Simulation summary

Crystal	System	Functional	Remark	Stable charge across the gap of InP [e]
H_i near the Al2O3/InP(001) interface with In termination	1.7 Å into the InP from interface 2, the lower cation-terminated (001) face of InP against Al2O3, bonded to 1 P at charge +1, bonded to 1 P at charge -1	r²SCAN	one site in one model; shallow levels aren't counted	1